DFT results

With r²SCAN, we obtain for Hf3ZrCo8 [#160] a volume of 13.7 Å^3/atom.
With r2SCAN+U, we obtain for Na2VCl4 [#65] a total magnetic moment per atom of 0.00 μB per atom.
With r2SCAN shifted to the HSE06 gap, we obtain for Mg2SnS4 [#91] a calculated offset of the absorption onset above the band gap of 0.48 eV, an energy at which direct absorption first reaches 10 per micrometre of 3.25 eV, a linear absorption coefficient (direct transitions, 589 nm) of 0.00 per μm and a limiting efficiency of a 0.5-micrometre-thick solar cell based on the direct absorption spectrum of 5.2 %.
With r²SCAN, we obtain for HgScNpO6 [#149] an energy offset between the first and second valence bands of 0.26 eV.
Calculations on TaV2Al4 [I4/mmm] with r²SCAN yield an average Bader charge of Ta of 0.22 e, an average Bader charge of V of 0.31 e and an average Bader charge of Al of -0.21 e.
Calculations on TiNb2Si2 [P4/mbm] with r²SCAN yield a Nb quadrupolar coupling constant C_Q (absolute value) of 12.2 MHz, a highest NQR transition frequency for Nb of 2.01 MHz, a V_zz at the Si nucleus of 1.25 ×10²¹ V/m² and an EFG asymmetry parameter η at the Si site of 0.44.
With r²SCAN, we obtain for ScMgGe2 [#123] a modulus of elasticity in shear of 24.5 GPa, an E of 66.4 GPa, a Poisson's ratio σ of 0.36, a theoretical density of 4.84 g/cm3, an incompressibility K of 76.1 GPa and a universal elastic anisotropy index of 1.5.
Calculations on Cs3RbCo2Br8 [#164] with r2SCAN+U+rVV10 yield an E_hull of 65 meV/atom and a theoretical density of 3.77 g/cm3.
Calculations on Mg4InBi [P4/mmm] with r²SCAN yield an ε_2^inter(3 eV) of 28 and an ε_2^inter(5 eV) of 4.1.
With r²SCAN, we obtain for Ba6PdPt2Ag [#146] a 5p orbital population per Ba atom (occupied states) of 6.0, a mean energy of the filled barium 5p states measured from the Fermi level of -14.11 eV, a 4d orbital population per Pd atom (occupied states) of 9.7, a mean energy of the filled palladium 4d states measured from the Fermi level of -2.72 eV, a 5d orbital population per Pt atom (occupied states) of 9.5 and a mean energy of the filled platinum 5d states measured from the Fermi level of -2.78 eV.
Calculations on CaV5O7 [P21/m] with r2SCAN+U yield a 3d orbital population per V atom (occupied states) of 3.4, a normalized first moment of the occupied V 3d projected density of states about the VBM of -2.39 eV, a 2p orbital population per O atom (occupied states) of 5.1 and a normalized first moment of the occupied O 2p projected density of states about the VBM of -5.48 eV.
With r²SCAN, we obtain for V2Pd9Ga [P4/mmm] a distance between the nearest vanadium and palladium atoms of 2.69 Å, a distance between the nearest palladium and gallium atoms of 2.73 Å and a shortest Pd–Pd distance of 2.73 Å.
Calculations on Ta14WRu [#65] with r²SCAN yield a distance between the nearest tantalum and ruthenium atoms of 2.75 Å, a distance between the nearest tantalum and tungsten atoms of 2.76 Å and a shortest Ta–Ta distance of 2.82 Å.
Calculations on Sr2Cu4Ga3Al [#115] with r²SCAN yield a CIE L* of 87, a CIELAB a* of -1, a CIELAB b* (+ yellow, − blue) of 9 and a C* (CIELAB color) of 9.
Calculations on LaNbSi3 [#194] with r²SCAN yield an ε_2^inter(3 eV) of 23 and an ε_2^inter(5 eV) of 13.
Calculations on Zr2ZnN [R-3m] with r²SCAN yield a distance between the nearest zirconium and nitrogen atoms of 2.27 Å and a distance between the nearest zirconium and zinc atoms of 2.90 Å.
Calculations on SrCa2LaPt [P4/mmm] with r²SCAN yield a density of states at the Fermi level with spin-orbit coupling of 0.57 per eV per atom.
Calculations on LiCdGaF6 [P-31c] with r²SCAN yield an E_hull of 0.0 meV/atom, an E_coh per atom of 4.05 eV atom⁻¹ and a theoretical density of 4.75 g/cm3.
Calculations on Ba2CaPd4Sn3 [#115] with r²SCAN yield an average QTAIM atomic volume of Ba of 27.2 Å³, an average QTAIM atomic volume of Ca of 14.4 Å³, an average QTAIM atomic volume of Pd of 26.1 Å³ and an average QTAIM atomic volume of Sn of 26.3 Å³.
Calculations on CsCuF6 [#166] with r²SCAN yield a distance between the nearest copper and fluorine atoms of 1.76 Å and a distance between the nearest cesium and fluorine atoms of 3.06 Å.
With r2SCAN+U shifted to the HSE06 gap, we obtain for NaCeSn2Cl8 [#2] an energy at which direct absorption first reaches 1 per micrometre of 4.99 eV, a calculated offset of the absorption onset above the band gap of 0.91 eV, an energy at which direct absorption first reaches 10 per micrometre of 5.91 eV, a linear absorption coefficient (direct transitions, 589 nm) of 0.00 per μm and a limiting efficiency of a 0.5-micrometre-thick solar cell based on the direct absorption spectrum of 0.0 %.
With r2SCAN+rVV10, we obtain for K3NdDy2Se6 [#12] a distance between the nearest dysprosium and selenium atoms of 2.88 Å, a distance between the nearest neodymium and selenium atoms of 2.95 Å and a distance between the nearest potassium and selenium atoms of 3.23 Å.
With r²SCAN, we obtain for CaLa5Y6 [#12] an elastic stiffness constant C46 of 9.8 GPa.
Calculations on K3CdBr5 [#140] with r2SCAN+rVV10 shifted to the HSE06 gap yield a n(E ⊥ c) at 589 nm of 1.77 and a RI at 589 nm (along c) of 1.79.
Calculations on Ni7Au2 [#162] with r²SCAN yield an average QTAIM atomic volume of Ni of 11.2 Å³ and an average QTAIM atomic volume of Au of 16.4 Å³.
With r²SCAN, we obtain for Ti3Te2Se2 [#12] a modulus of elasticity in shear of 38.7 GPa, an E of 93.3 GPa, a Poisson's ratio σ of 0.21, a theoretical density of 5.80 g/cm3, an incompressibility K of 52.5 GPa and a universal elastic anisotropy index of 0.36.
Calculations on Ti4CoNi [#123] with r²SCAN yield a formation energy from the elements of -0.27 eV atom⁻¹.
With HSE06, we obtain for AgRuSbO6 [#15] a calculated bandgap of 1.24 eV.
With r²SCAN, we obtain for La2TeO5 [#14] a 5p orbital population per Te atom (occupied states) of 1.9, a normalized first moment of the occupied Te 5p projected density of states about the VBM of -4.79 eV, a 2p orbital population per O atom (occupied states) of 4.8 and a normalized first moment of the occupied O 2p projected density of states about the VBM of -2.58 eV.
With r²SCAN, we obtain for pseudo-scheelite CsReO4 a 5p orbital population per Cs atom (occupied states) of 6.0, a normalized first moment of the occupied Cs 5p projected density of states about the VBM of -4.90 eV, a 5d orbital population per Re atom (occupied states) of 3.9, a normalized first moment of the occupied Re 5d projected density of states about the VBM of -3.61 eV, a 2p orbital population per O atom (occupied states) of 4.7 and a normalized first moment of the occupied O 2p projected density of states about the VBM of -1.49 eV.
Calculations on Bi2Sn4Se7 [#12] with r2SCAN+rVV10 yield an elastic stiffness constant C44 of 13.2 GPa, an elastic stiffness constant C55 of 35.3 GPa, an elastic stiffness constant C66 of 5.5 GPa, an elastic stiffness constant C15 of 18.3 GPa, an elastic stiffness constant C25 of -1.6 GPa and an elastic stiffness constant C35 of -14.1 GPa.
With r²SCAN, we obtain for MoPt2 [#71] a reflectance at 450 nm of 67 %, a reflectance at 550 nm of 63 %, a reflectance at 633 nm of 60 % and a reflectance at 650 nm of 60 %.